HSE run on Ru3Cr (001) surface in Pmmn, d_slab = 4.6 Å finished: calculated bandgap energy = 0.00 eV
GGA-PBEsol run on SnSr2S3 (100) surface in C2/c, d_slab = 12.6 Å finished: ⟨dNN⟩ = 2.844 angstrom, height difference between the highest and lowest nuclei in the film = 10.42 angstrom, closest atom–atom distance = 2.796 angstrom
HSE run on WAl3 in C2/m, neutral H interstitial, 32-atom cell finished: density of states within about 0.4 eV of the Fermi energy = 0.147 states/eV per atom
HSE run on SrBa2S3, thin film exposing the (100) face, ≈11-Å-thick layer, film plane {110} in the underlying cubic frame, outermost Ba exchanged for Ca finished: calculated bandgap energy = 2.59 eV
N12 run on SC16 GaAs, Ir(Ga) defect, sublattice concentration 1/16 (remark: doubtful: it includes the strain energy of another functional's geometry) finished: substitution energy E_sub = 1.29 eV
r²SCAN run on AlFe2W in P4/mmm, In(Al) defect, sublattice concentration 1/8 (remark: doubtful: the cells may be in different spin or electronic states, so their differences needn't come from the stated change) finished: substitution energy E_sub = -1.20 eV
GGA-PBEsol run on Pt2ZnSi in P21/m finished: atomic volume = 15.3 Å³/atom
HSE run on NbWMo2C2 in P21, neutral H interstitial, 24-atom cell, from the pure elements (remark: doubtful: it includes the strain energy of another functional's geometry) finished: E_form = 0.12 eV
HSE run on GaInTe3 in C2 finished: closest atom–atom distance = 2.557 angstrom
r²SCAN run on Au4VHf (110) surface in P4/mmm, d_slab = 9.8 Å finished: magnetic moment = 0.37 Bohr magnetons per atom
HISS run on Be2HgZnTe4 in P3m1, (11-20) surface, 6.3 Å film finished: electron affinity (EA) = 3.46 eV
GGA-PBEsol run on Ce2Si7 in Cmmm, (110) surface, 11.4 Å film finished: calculated bandgap energy = 0.00 eV
r2SCAN+SOC run on Cu2Ru3TaTi4 in Cm, Ti(Ru)^× defect (next to 3 Ta and 5 Ti), vs. pure elements, 30 atoms/cell (remark: doubtful: it includes the strain energy of another functional's geometry) finished: E_form = 1.81 eV
PET-MAD-S 1.6 (machine-learned potential) run on Al5InAs6 in Pm finished: enthalpy of formation = -0.57 eV/atom
r²SCAN run on tetragonal TiMg2O4, Au(Mg) defect (4-fold site), sublattice concentration 1/8 finished: total magnetization of the cell = 1 Bohr magnetons, maximum site-projected spin moment = 0.469 Bohr magnetons
r2SCAN+rVV10 run on Fe3Cr5 (010) surface in Cmmm, d_slab = 5.9 Å (remark: doubtful) finished: density of states within about 0.2 eV of the Fermi energy = 0.814 states/eV per atom, spin polarization around the Fermi energy = -32.76 %, maximum site-projected spin moment = 3.016 Bohr magnetons
BEEF-vdW run on MgSn2 in R32, Mn substituting for Mg, 1 in 8 (remark: doubtful) finished: density of states within about 0.4 eV of the Fermi energy = 0.477 states/eV per atom
r²SCAN run on Cu3PS4 in Pmn2_1, I(S) defect (site 2 of 3), x_I = 12.5% finished: unit-cell parameter a = 7.306 angstrom, unit-cell edge length b = 6.395 angstrom, unit-cell parameter c = 6.306 angstrom, average bond length at the dopant site (4 nearest neighbors) = 2.669 angstrom, relative variation of the volume per atom = 7.391 %
GGA-PBEsol run on Fe3Co2Ni3B4 in Cm finished: density = 8.175 g/cc, ⟨dNN⟩ = 2.094 angstrom, unit-cell parameter a = 6.992 angstrom, unit-cell edge length b = 4.185 angstrom, unit-cell parameter c = 7.006 angstrom, lattice parameter β (conventional cell) = 90.19 °
GGA-PBEsol run on γ′-Co3Ti, Pt(Co) defect, sublattice concentration 1/24 finished: unit-cell parameter a = 3.546 angstrom, average bond length at the dopant site (12 nearest neighbors) = 2.562 angstrom, relative variation of the volume per atom = 1.553 %
GGA-PBEsol run on CuCoSr2P2 (11-20) surface in P-6m2, d_slab = 7.8 Å finished: magnetic moment = 0.00 Bohr magnetons per atom
r2SCAN+SOC run on Hf4In2ScN7 in C2/m, Al(In) defect, sublattice concentration 1/4 (remark: doubtful: it includes the strain energy of another functional's geometry) finished: substitution energy E_sub = -2.44 eV
OFR2 run on MoTiZr2Se8 in C2/m (remark: doubtful: it includes the strain energy of another functional's geometry) finished: enthalpy of formation = -1.11 eV/atom
DD-r2SCANH run on NaYP2S6 in P-1, neutral P-on-S antisite (site 5 of 6), 40-atom cell finished: calculated ε(lowest unoccupied) − ε(highest occupied) = 2.553 eV, total magnetization of the cell = 1 Bohr magnetons, maximum site-projected spin moment = 0.360 Bohr magnetons